Simulation summary

DFT-PBEsol gives L12 Co3Ti (space group Pm-3m) (at 8 GPa) (remark: doubtful) a largest spin moment on one atom of 0.169 μB.